Simulation summary

wurtzite AlN, H_i–Zr_Al complex, charge -1, Cs symmetry, local vibrational mode: the 2nd highest of 3 | r2SCAN | kinetic energy distribution (KED) fraction for the H atom in the defect 0.97 | angle of the mode eigenvector to the crystallographic c axis at the defect's hydrogen atom 90 °